Q: What does HSE06+D3(BJ) give for Pt₃PdSe₈ (space group R3̄m, no. 166)?
A: The calculated band gap is 0.0 eV.

Task: estimate the DFT-PBEsol result for PtCo₂CuRuAl₅ (space group Cm, no. 8) (+3% [010] uniaxial strain).
Answer: density of states within about 0.2 eV of the Fermi level 0.634 states/eV per atom, energy relative to the unstrained cell 7.931 meV/atom and uniaxial stress, positive in tension 6.212 GPa

Task: estimate the r2SCAN+D3(BJ) result for HfTa₂Pt₂S₁₀ (space group C2/m, no. 12).
Answer: reflectance at 589 nm 36.09 %, refractive index at 589 nm 3.105, extinction coefficient at 589 nm 1.607, refractive index at 193 nm 2.072 and extinction coefficient at 193 nm 1.519

Task: estimate the HSE12s result for Na₂OsCl₆ (space group R3̄, no. 148) (-0.5% isotropic strain within the (0001) plane) (remark: doubtful).
Answer: calculated band gap 1.8 eV

Q: What does DFT (r2SCAN) give for anti-rutile dititanium nitride (-1.2% isotropic strain within the (110) plane)?
A: The strain normal to the (110) plane is 0.637 %.

Q: What does SevenNet-0 (machine-learned potential) give for Ir₇Ni₃ (space group C2/m, no. 12) (+2.25% isotropic strain within the (001) plane)?
A: The volume is 14 Å³ per atom.

Task: estimate the EV93 result for sulfur dioxide (space group Aea2, no. 41) (under an applied pressure of 3 GPa).
Answer: hole mass (harmonic mean over directions) 1.767 m_e

Q: What does DFT-PBEsol give for Hf₈V (space group I4/mmm, no. 139) (same cell size and shape as Ta₈V)?
A: The mean distance to the nearest neighbour is 2.762 Å and the mean distance from the Hf site to its first shell of neighbours is 2.938 Å.